Q: What does LDA (VWN) give for TaTiN₂ in P6̄?
A: The density of states within about 0.4 eV of the Fermi energy is 0.357 states/eV per atom.

Q: What does GGA-PBEsol give for MnHfSi in Cmcm?
A: The density of states within about 0.4 eV of the Fermi energy is 0.677 states/eV per atom, the spin polarization P close to the Fermi level is -4.27 % and the max. atomic spin moment ms is 1.374 Bohr magnetons.

Task: estimate the GGA-PBEsol result for NbNi₉Al₂ in P4/mmm (uniaxial [100] strain of +1.5%, laterally clamped) (remark: doubtful).
Answer: density of states within about 0.4 eV of the Fermi energy 0.511 states/eV per atom

Task: estimate the GGA-PBEsol result for HfNbTi₂O₈ in Cmm2 (remark: doubtful).
Answer: density of states within about 0.4 eV of the Fermi energy 0.345 states/eV per atom and spin polarization P close to the Fermi level 37.84 %

Q: What does LAK give for KCo₂Zn₉ in P6/mmm (at 6 gigapascals)?
A: The density of states within about 0.4 eV of the Fermi energy is 0.592 states/eV per atom.

Q: What does GGA-PBE give for Sr₃Zr₂NbO₉ in P3̄m1?
A: The density of states within about 0.4 eV of the Fermi energy is 0.200 states/eV per atom.

Task: estimate the optB88-vdW result for NbWMo₂Se₈ in Pmm2 (-0.8% biaxial strain parallel to (010)) (remark: doubtful).
Answer: density of states within about 0.4 eV of the Fermi energy 0.269 states/eV per atom

Q: What does vdW-DF-cx give for WNbAlN₃ in P6̄?
A: The density of states within about 0.4 eV of the Fermi energy is 0.261 states/eV per atom.

Q: What does GGA-PBEsol give for Ti₅V₃Si₈ in Cmmm (uniaxial [001] strain of +3%, laterally clamped)?
A: The density of states within about 0.4 eV of the Fermi energy is 0.733 states/eV per atom, the strain energy is 8.608 meV atom⁻¹ and the uniaxial stress (tension positive) is 6.545 GPa.

Q: What does GFN1-xTB (tight binding) give for GeSi₆C₆Sn in R3m (uniaxially strained by -1% along [112̄0])?
A: The density of states within about 0.4 eV of the Fermi energy is 0.091 states/eV per atom.

Q: What does optB88-vdW give for Hf₂Ni₃Si₄ in Cmce ((001)-plane biaxial strain: +3%, cell clamped out of plane)?
A: The density of states within about 0.4 eV of the Fermi energy is 0.444 states/eV per atom, the strain energy is 27.03 meV atom⁻¹ and the mean in-plane normal stress in the tension-positive convention is 9.686 GPa.

Q: What does r²SCAN give for Nb₂CN in Pmmm (ordered variant in Pmmm) (remark: doubtful)?
A: The density of states within about 0.4 eV of the Fermi energy is 0.434 states/eV per atom.

Task: estimate the PW91 result for AuIn in P3m1 (-2% biaxial strain parallel to (0001)).
Answer: density of states within about 0.4 eV of the Fermi energy 0.337 states/eV per atom

Q: What does GGA-PBEsol give for Nb₂TiVO₈ in Cm?
A: The density of states within about 0.4 eV of the Fermi energy is 0.398 states/eV per atom, the spin polarization P close to the Fermi level is 61.95 % and the max. atomic spin moment ms is 1.244 Bohr magnetons.

Q: What does GGA-PBEsol give for HfTiRu2O8 in P2/m?
A: The density of states within about 0.4 eV of the Fermi energy is 0.645 states/eV per atom.

Q: What does GGA-PBE give for Ta₄WTi₂C₇ in Cm ((001)-plane biaxial strain: -2.4%, cell clamped out of plane) (remark: doubtful: the average over energy may be far from the value at the Fermi level itself, and can even change the other way)?
A: The density of states within about 0.4 eV of the Fermi energy is 0.313 states/eV per atom.